Formula; Case; Method; Born effective charge Z* of Ga (average) [e]; Born effective charge Z* of Hf (average) [e]; Born effective charge Z* of Zr (average) [e]; Born effective charge Z* of P (average) [e]; Born effective charge Z* of O (average) [e]
polar Pca2₁ phase of Hf0.5Zr0.5O2 with 6.25 cat.% Ga and 6.25 cat.% P; stress-free, one quasi-random Hf14Zr14Ga2P2O64 cell; r2SCAN+rVV10; 3.36; 5.21; 5.28; 4.09; -2.53